First-principles data

Formula  Space group  Case  Functional  Remark  Result
CsLiSO4  Pnma  nitrogen-on-oxygen substitution, 4c site (0.27, 0.25, 0.73), most favorable growth conditions for this defect  r2SCAN with HSE06 band edges  The perfect crystal gains by a distortion that a defect or a carrier set off in another calculation, so it is probably unstable at 0 K, and these numbers are for the undistorted form  E_form (EF at midgap) 3.07 eV
TiSn2O4  P42/mbc  Cl on O's site, site 8h at 0.1 0.62 0  r2SCAN with HSE06 band edges  -  emission linewidth at 300 K for hole capture by the 0 charge state 0.47 eV
Sr3Cu3(PO4)4  C2/c  (100) surface, ending in O over Sr, from the bulk band edges  HSE06  -  ionization energy 6.47 eV
Ca0.4Sr0.6Ni4O8  R-3m  chemically disordered alloy  r2SCAN+U  -  mean magnitude of ms(Ni) inside atomic spheres 0.43 μB
DyCu4Ag  F-43m  (111) surface plane, Ag-terminated, with Cu beneath and, on the other side, terminated by 3 Cu, with Dy beneath  r2SCAN  -  average surface energy 1.52 J/m2; mean direction-averaged surface stress (tensile positive) 0.7 N/m
BaRh2Ge4S6  Pbca  hydrogen interstitial defect, defect formation energy minimized over growth conditions  r2SCAN with HSE06 band edges  further charges may be stable  energy of formation for net charge +1 with the electron chemical potential at the VBM 0.31 eV; energy of formation for net charge -1 with the electron chemical potential at the VBM 3.10 eV
alpha-BaB2O4  -  (0001) surface plane, Ba-terminated, with B3O6 beneath, from the bulk band edges  r2SCAN  -  ionization energy 5.60 eV
MgMoN2  P6_3/mmc  magnesium antisite on the molybdenum site, defect formation energy minimized over growth conditions  r2SCAN with HSE06 band edges  -  energy of formation for net charge -1 with the electron chemical potential at the VBM 2.70 eV; energy of formation for net charge -2 with the electron chemical potential at the VBM 3.03 eV
BiRhO3  Pnma  (100) surface plane, terminated by 2 O, with Bi beneath, from the bulk band edges  HSE06  -  ionization energy 5.65 eV
AgCu2AsS4  I-42m  (110) surface, ending in S over 2 Cu  r2SCAN  -  WF 5.80 eV
zinc-blende HgS  -  phosphorus-on-sulfur substitution  r2SCAN+rVV10 with HSE06 band edges  further charges may be stable  E(+/2+) - E_VBM 0.18 eV; E_CBM - E(+/2+) 0.22 eV; E(−/+) - E_VBM 0.30 eV; E_CBM - E(−/+) 0.09 eV
CaAg2O4  I4_1/a  lithium-on-calcium substitution  r2SCAN with HSE06 band edges  further charges may be stable  0–0 transition energy for electron capture starting from charge state 0 1.93 eV; relaxation energy for electron capture in charge state 0 0.20 eV; average phonon energy for electron capture in charge state 0 47 meV; lower limit of the Huang-Rhys parameter for electron capture at q = 0 4.3; classical CC-diagram barrier to nonradiative electron trapping by a defect of charge 0 3.62 eV; PL peak position for radiative electron capture by the 0 charge state 1.72 eV